We ran transition-state theory on optB88-vdW//r2SCAN+rVV10 on bis(cyclopentadienyl)ruthenium adsorbed on a full inhibitor layer of (dimethylamino)trimethylsilane (bound by SiMe3(NMe2) + H* → SiC3H9* + C2H7N; 0.7 per nm²) on methylated amorphous SiO₂ with 2.8 Si-CH₃/nm² and 1.4 OH/nm² (model of SiOCH) (1.45 nm² supercell, gas pressure 10 Pa) (remark: not checked against measurements; one patch of a glass that a learned potential made; the slab may have a lower form; with estimated vibrations) and found that its log10 of the equilibrium site occupancy (fraction of sites) by the intact molecule at 250 °C, neglecting reactions is -5.6. We ran transition-state theory on ωB97M-V//r2SCAN+rVV10 on N,N-dimethylaniline adsorbed on amorphous Si3N4 with 4.3 NH2 and 4.3 NH per nm² (1.16 nm² cell, gas at 10 Pa) (remark: not checked against measurements; one patch of a glass that a learned potential made; the reference surface relaxed to a lower form; the slab has a lower form) and found that its log10 of the equilibrium site occupancy (fraction of sites) by the intact molecule at 250 °C, neglecting reactions is -5.6.